{"formula": "Ca2MgAuN", "sg": "No. 123", "case": "in the unit cell of Ca2MgZnN", "xc": "r2SCAN+SOC", "calculated electronic band gap [eV]": 0.0}
{"formula": "tungsten", "sg": "No. 227", "case": "(001) biaxial strain, ε = +2.25%", "xc": "WC", "calculated electronic band gap [eV]": 0.0, "experiment": "unstrained W (phase not stated): band gap = 0 eV (a metal, no gap)"}
{"formula": "Al3B4P5As2", "sg": "Imm2", "xc": "HSE06", "calculated electronic band gap [eV]": 0.6}
{"formula": "YNiIn", "sg": "No. 189", "xc": "PBEsol+DMFT", "calculated electronic band gap [eV]": 0.0}
{"formula": "PtTaNbTe6", "sg": "No. 8", "case": "(001) biaxial strain, ε = -1.5%", "xc": "r2SCAN+rVV10", "calculated electronic band gap [eV]": 0.0}
{"formula": "C3HClTe3", "sg": "No. 14", "xc": "r2SCAN+D3(BJ)", "calculated electronic band gap [eV]": 1.1}
{"formula": "WFe2Ni5", "sg": "No. 139", "xc": "SCAN+rVV10", "calculated electronic band gap [eV]": 0.0}
{"formula": "WMoP2As2", "sg": "No. 8", "case": "(010) biaxial strain, ε = +2.25%", "xc": "BLYP", "calculated electronic band gap [eV]": 0.0}